DFT results

- a free-standing (110) film of 4 cation layers cut from rutile (P42/mnm) TiO2, 2×1 cell, with 2 × (O replaced by NH) on each face per 38 Å² cell: one-shot HSE06 on r2SCAN+rVV10 orbitals and geometries (remark: not checked against measurements; sensitive to the arrangement of H) change in ionization potential relative to the bare film (from the bulk VBM, averaged over both surfaces) -1.63 eV
- gaseous GaMe2(CF3), name: dimethyl(trifluoromethyl)gallium: B2GP-PLYP-D3(BJ)//ωB97X-D3(BJ) vertical ionization energy 10.36 eV
- SiC [F-43m], O on Si's site at the antiphase boundary on (110), after sliding sideways from the ideal structure, charge 0: r2SCAN distance between oxygen and its closest atom, for O on the site nearest the fault plane 1.511 angstrom, O nearest-neighbour distance far from the fault plane 1.554 angstrom, V_rel (far from the fault) 1.2 Å³
- added chlorine atom in amorphous Ta₂N, mean over cells: r2SCAN on a learned potential's geometries (remark: an unconverged hop may be higher; a learned potential made the glass) mean hop length along the easiest endless path 1.3 Å
- Al_i in amorphous CaMgSi₂O₆, charge +1, Fermi level at mid-gap, mean over cells' lowest sites: r2SCAN+rVV10 on r2SCAN geometries (remark: not checked against measurements; a learned potential made the glass) solution energy relative to bulk Al -1.21 eV, solution energy relative to an isolated Al atom -4.95 eV
- polar orthorhombic (Pca21) HfO2 with Ce on 6.25% of the cation sites, (111) film at +3% biaxial strain, one quasi-random Hf30Ce2O64 cell, lowest unconstrained path found for polarization reversal in 32 formula units: LDA (remark: not checked against measurements) polarisation switching barrier 18.2 meV per formula unit
- amorphous InGaZnO4, O atom (bonded to 2 In and 1 Ga; 2.47 Å from the defect) at interstitial H (charge +1; as a hydroxyl; nearest metals Ga at 2.4 Å, Ga at 2.6 Å, In at 2.7 Å, In at 2.8 Å and In at 2.8 Å): r2SCAN (remark: such values missed their lab check; a learned potential made the glass) ¹⁷O C_Q 5.55 MHz, asymmetry parameter η of the electric field gradient tensor 0.16
- methylated a-SiO₂ (SiOCH model) with 2.8 Si-CH₃ and 1.4 OH per nm², reaction O-H* + TaCl5 → O-TaCl4* + HCl, 1.45 nm² cell: optB88-vdW//r2SCAN+rVV10 (remark: r2SCAN+rVV10 missed its lab check on barriers; one patch of a glass that a learned potential made; the slab may have a lower form) activation energy Ea referenced to the adsorbed state 0.59 eV, ETS relative to the separated reactants -0.43 eV
- Zn-Si co-doped wurtzite AlN with 16.7% Zn and 16.7% Si on the cation sites, (0001) film at +3% biaxial strain, one quasi-random Al32Zn8Si8N48 cell: PBEsol (remark: not checked against measurements) ε⊥(0) relative to c at fixed strain 9.96, static k value along c at fixed strain 11.01
- zinc-blende indium monophosphide [F-43m], As_In, in its lowest form at each charge: HSE06 formation energy change ΔE_form of the defect in charge state 0 for a -1.5% hydrostatic change in cell volume 3 meV, formation energy change ΔE_form of the defect in charge state 0 for a +1.5% hydrostatic change in cell volume -4 meV, strain-induced shift in formation energy under -2% in-plane biaxial strain on (001), charge state q = 0 -15 meV, strain-induced shift in formation energy under +2% in-plane biaxial strain on (001), charge state q = 0 -19 meV, strain-induced shift in formation energy for charge state q = 0, uniaxial stress along [110], ε = -1% -8 meV, strain-induced shift in formation energy for charge state q = 0, uniaxial stress along [110], ε = +1% -12 meV
- the gas-phase reaction Hf(NMe2)3(NEt2) → Hf(NMe2)3 + NEt2: ωB97M(2)//PBE0-D3(BJ) (remark: not checked against measurements) BDE at 298 K 399.5 kJ/mol
- L12 YIn₃, averaged over orientations, single crystal with fully diffuse surfaces: r2SCAN with spin–orbit coupling + a Boltzmann size-effect model (remark: not checked against measurements; its bulk resistivity comes from a calculation that missed its lab check) film resistivity ρ at t = 5 nm, T = 295 K 25.3 micro-ohm cm, film resistivity ρ at t = 10 nm, T = 295 K 19.8 micro-ohm cm, film resistivity ρ at t = 20 nm, T = 295 K 16.9 micro-ohm cm, film resistivity ρ at t = 50 nm, T = 295 K 15.2 micro-ohm cm
- bare (110) face of RuAl, surface Ru atom (bonded to 6 Al and 4 Ru, and to Cl and Mo of the adsorbate; 0.2 Å above the adsorbate-free surface's top heavy atom) beside reacted MoOCl4 (split into Cl3MoO (on Al and Ru) and Cl (on Al and Ru)), coverage 1.00 per nm²: PBEsol ΔSCF on r2SCAN+rVV10 geometries (remark: its lab check passed, but had no case like this; other products may be lower) XPS chemical shift of Ru 3d5/2 from the substrate component 0.23 eV
- hydroxylated wurtzite ZnO(0001) with 5.6 bridging OH per nm², in which 0.9 OH per nm² have been swapped for Br, 1.08 nm² cell: r2SCAN+rVV10 (remark: a rebuilt layer, which a real surface needn't reach; the polar slab has an unscreened field) number of back bonds broken in the simulation cell 2
- amorphous In-Ga-Zn-O (In:Ga:Zn = 4:2:3), O atom (bonded to 2 In and 2 Zn; 3.94 Å from the defect) at an O vacancy holding two H (charge 0; as two H on metals; the missing O was bonded to 3 In and 1 Zn; nearest metals Zn at 2.1 Å, In at 2.2 Å, In at 2.3 Å, In at 2.5 Å and Zn at 3.1 Å): LAK on r2SCAN geometries (remark: such values missed their lab check; a learned potential made the glass) ¹⁷O C_Q -1.92 MHz
- Ta_Al in NiAl(110) (Al/Ni-terminated, site depth 2.1 Å): BEEF-vdW on rescaled rev-vdW-DF2 geometries (remark: the same calculation in rev-vdW-DF2 missed its lab check on pure metals) formation energy of substitutional Ta on the Al site (referenced to the elemental solids) 1.08 eV, segregation energy relative to the equivalent site 4.2 Å below the surface (negative if this site is favored) -0.32 eV
- amorphous-phase Al₂SiO₅, one He atom, at one cell's bottleneck, in a ring of 4 Al, 2 Si and 6 O atoms, centred 1.73 Å from the nearest atom of the undisturbed glass, closest contact He to O 2.11 Å: rev-vdW-DF2 on r2SCAN+rVV10 geometries (remark: not checked against measurements; a learned potential made the glass) permeation energy barrier ΔE_perm (top of the easiest pathway through the glass, with the free gas as zero) 1.02 eV, ETS − E_min for diffusion (TS: highest point of the easiest path through the glass, min: lowest-energy site) 1.02 eV
- gaseous Ta(NtBu)(NMe2)2⁺, singlet, cation of: (tert-butylimido)bis(dimethylamido)tantalum: ωB97X-D3(BJ) shortest center-to-ligand Ta-N distance 1.734 angstrom, largest Ta–N separation between centre and ligand 1.950 angstrom, θ_min(N–Ta–N) 104 deg, maximum N–Ta–N valence angle 113 deg
- diamond-cubic Ge [Fd-3m], Be on Ge's site, charge -2: r2SCAN radial distance R of the 4 nearest Ge atoms from Be 2.25 angstrom, force constant k of the Be–Ge stretch (4 nearest Ge atoms) 5.3 eV/Å²
- In2 Pd8 Se1 [P4/mmm], r2SCAN structure: r2SCAN with spin–orbit coupling Sharvin conductance per unit area through the (001) plane 0.181 ×10¹⁵ S/m², Sharvin conductance per unit area through the (100) plane 0.274 ×10¹⁵ S/m², Sharvin conductance per unit area through the (110) plane 0.273 ×10¹⁵ S/m², Sharvin conductance per unit area through the (101) plane 0.269 ×10¹⁵ S/m², Sharvin conductance per unit area through the (111) plane 0.274 ×10¹⁵ S/m²
- diamond cubic Si [Fd-3m], Sb on Si's site next to interstitial C, charge -1, atom: Sb with 5 Si at 2.56 to 2.88 Å, part of the defect: HSE06 ΔSCF on r2SCAN geometries (remark: such values missed their lab check, which had only other elements; one k-point can split like atoms by about 0.3 eV) Sb 3d XPS chemical shift vs. Sb on the Si site (q = +1) -0.97 eV
- the aqueous reaction H2O2 + Ga(OH)2(NHGa(OH)2(H2O))(H2O) → Ga(OH)2(OOH)(H2O) + Ga(OH)2(NH2)(H2O), undissociated molecules at 1 mol/L in pure water, no explicit solvent: ωB97M-V/SMD//B3LYP-D4 (remark: checked against only a few measurements) ΔG_rxn at 25 °C -2.1 kJ/mol, Eel(products) − Eel(reactants) 17.2 kJ/mol
- hafnium(IV) oxide [Pca2₁], N_O–F_O pair, in its lowest form at each charge: r2SCAN (remark: not checked against measurements) defect relaxation volume for q = 0 2.3 Å³, formation energy sensitivity to equibiaxial tensile strain in the (001) plane for the defect with charge 0, ∂E_form/∂ε -23 meV/%, formation energy change per unit tensile strain under [100] uniaxial stress, defect charge 0 2 meV/%
- reaction [Cu(H₂O)₆]²⁺ + HS⁻ ⇌ [Cu(HS)(H₂O)₄]⁺ + 2 H₂O in aqueous solution, ligand, in any protonation state: sulfide: r2SCAN-D4/SMD//B3LYP-D4 with no outer waters (remark: the same calculation in ωB97M-V/SMD missed its lab check; the method's mean absolute error on like measurements is 8.8 log units) decadic logarithm of the complexation constant at 25 °C 19.1
- wurtzite gallium mononitride, V_N–Fe_Ga pair, charge +3, spin 5/2, about C3v symmetry, nucleus: N with 4 Ga at 1.99 to 2.08 Å and 1 Fe at 2.33 Å, 2.33 Å from the atom with the most spin: r2SCAN on HSE06 geometries CQ(¹⁴N) 0.97 MHz, atomic spin population (Voronoi partitioning) 0.134 electrons
- elementary step SiHF₃* → SiF₃* + H* on the Si-terminated (011) surface of IrSi (axes b < a < c): rev-vdW-DF2 r(Si···H) of the scissile bond in the transition structure 1.52 angstrom, modulus of the imaginary harmonic frequency of the transition structure on a rigid slab 51 cm-1, q_ads(TS), net Bader charge -0.05 e, zero-point energy correction to the forward activation energy -0.02 eV
- CoSi(100), Co/Si-terminated: C₂H₄* → 2 CH₂*: rev-vdW-DF2 (remark: not checked against measurements) reaction energy with each species adsorbed separately 0.65 eV
- gaseous Pt(PMe3), name: (trimethylphosphine)platinum: CCSD(T)//ωB97X-D3(BJ) (remark: not checked against measurements) vertical ionization energy 7.34 eV, adiabatic ionization energy 7.14 eV
- uncovered, distorted (100) face of TaN in its cubic phase, C atom (in CH3In; bonded to 3 H and In) of reacted InMe3 (split into CH3In (on Ta) and 2 × CH3 (on Ta)), coverage 0.65 per nm²: r2SCAN ΔSCF on r2SCAN+rVV10 geometries (remark: not checked against measurements; the thin slab distorts; the surface is metastable, as it has a lower form; the slab is probably too thin, so it may be 0.4 eV off; other products may be lower; the hole is probably overscreened in this small cell; a charge-transfer final state, so the main line may lie higher) C 1s core-level shift relative to C bonded to 3 H and In in gas-phase InMe3, with the work function of the adsorbate-free surface added -1.55 eV, final-state (screening) part of the C 1s shift (relative to C bonded to 3 H and In in gaseous InMe3, after adding the adsorbate-free surface's work function) -1.83 eV
- polar orthorhombic (Pca21) HfO₂ with Cd on 3.12% of the cation sites and compensating vacancies on 1.56% of the O sites, stress-free, one quasi-random Hf31CdO63 cell: r2SCAN+rVV10 Z*(Cd), mean 2.47 e, Z*(Hf), mean 5.18 e, Z*(O), mean -2.59 e
- gaseous PH(OH), name: hydrido(hydroxo)phosphorus: ωB97X-D3(BJ) harm. freq. (mode 1/6, ascending) 441 cm-1, harm. freq. (mode 2/6, ascending) 857 cm-1, harm. freq. (mode 3/6, ascending) 920 cm-1, harm. freq. (mode 4/6, ascending) 1120 cm-1, harm. freq. (mode 5/6, ascending) 2418 cm-1, harm. freq. (mode 6/6, ascending) 3872 cm-1
- freestanding (112)-oriented tetragonal ZrO₂ (P42/nmc) thin film with a thickness of 8 cation layers, indexed on a 3.6 × 3.6 × 5.2 Å cell, at -3% biaxial strain, bare: LDA on r2SCAN+rVV10 geometries (remark: not checked against measurements) energy of the equally strained parent crystal relative to the unstrained bulk monoclinic (P21/c) phase 78.8 meV per cation